triclinic AuN2Te (space group No. 2)
functional: r2SCAN+rVV10
calculated energy gap: 1.10 eV